{"compound": "triclinic O12 Pu3 Rb2 Zn1", "space_group": "P-1", "method": "r²SCAN+U", "ΔE_hull [meV/atom]": 91, "mass density [g cm⁻³]": 6.26}
{"compound": "monoclinic Ag1 La1 Se4 Sr2", "space_group": "P2/m", "method": "r²SCAN+rVV10", "elastic modulus c44 [GPa]": 31.1, "elastic modulus c55 [GPa]": 29.6, "elastic modulus c66 [GPa]": 19.8, "elastic modulus c15 [GPa]": -8.7, "elastic modulus c25 [GPa]": 4.8, "elastic modulus c35 [GPa]": -2.8}
{"compound": "Zr6Sb2P", "space_group": "P-62m", "method": "DFT-r2SCAN", "Zr 4d orbital occupancy per atom": 3.2, "occupied Zr 4d band center relative to the Fermi level [eV]": -2.12, "Sb 5s orbital occupancy per atom": 1.4, "occupied Sb 5s band center relative to the Fermi level [eV]": -10.56, "Sb 5p orbital occupancy per atom": 3.6, "occupied Sb 5p band center relative to the Fermi level [eV]": -3.94}
{"compound": "orthorhombic B3 Ni1 Sc1", "space_group": "Cmcm", "method": "DFT-r2SCAN", "average imaginary part of the interband relative permittivity (800–2500 nm)": 30}